Calculated properties

Calculations on a freestanding (101)-oriented tetragonal ZrO2 (P42/nmc) thin film with a thickness of 6 cation layers (indexed to lattice parameters 3.6, 3.6 and 5.2 Å, clean slab, each 45 Å² surface cell containing 1 O vacancy and 2 Sc on outermost-layer Zr sites) with PBEsol on r2SCAN+rVV10 geometries (remark: not checked against measurements) yield a Sc solution energy with bixbyite Sc2O3 as source and monoclinic ZrO2 as sink of -0.016 eV per Sc and a dopant-induced shift in the vacuum-level step ΔE_vac (dopant side minus far side) of -0.22 eV.
With PBEsol on r2SCAN+rVV10 geometries, we obtain for a vacuum-separated HfO2 (100) slab containing 6 cation planes and constructed from the non-centrosymmetric orthorhombic structure (space group Pca2_1) (polar axis ∥ c, uncapped, 1×2 cell, Hf-site Sc doping in the first subsurface cation plane, 2 Sc and 1 O vacancy per 51 Å²) (remark: not checked against measurements) a Sc solution energy with bixbyite Sc2O3 as source and monoclinic HfO2 as sink of 0.423 eV per Sc and a dopant-induced shift in the vacuum-level step ΔE_vac (dopant side minus far side) of -0.29 eV.
Calculations on a freestanding (001)-oriented monoclinic Hf0.5Zr0.5O2 (P21/c) thin film with a thickness of 6 cation layers (Hf and Zr alternating by plane, 2×1 in-plane cell, bare surfaces, substitutional Sc on Hf (2) and O vacancies (1) per 53 Å² cell, dopants in the outermost cation layer at the face with the lower undoped vacuum level) with PBEsol on r2SCAN+rVV10 geometries (remark: not checked against measurements) yield a Sc solution energy with bixbyite Sc2O3 as source and monoclinic HfO2 as sink of -0.211 eV per Sc and a doping-induced change in the work function difference between faces (initially higher vacuum-level face minus initially lower) of 0.25 eV.